Calculated properties

According to WC, AgAlSSe (Cc, No. 9) (remark: doubtful: it includes the strain energy of another functional's geometry) has a ΔE_f of -0.67 eV per atom.
At the PET-OMat-S (machine-learned potential) level, a neutral Ga antisite on the Rh site in RhCoZnGa (F-43m, No. 216) (pure-element reservoirs, 32-atom supercell) shows a formation energy E_f of 1.58 eV.